With r²SCAN, we obtain for the (100) surface of HfO2 (space group P42/nmc) (8.9 Å film) an electron affinity χ of 1.56 eV. Experimentally, HfO2 (phase not stated) has an electron affinity of 2.5 eV.

With r²SCAN, we obtain for the (100) surface plane of MnMg4STe4 (space group I-4) (9.8 Å thick layer) an ionization potential (IP) of 5.38 eV.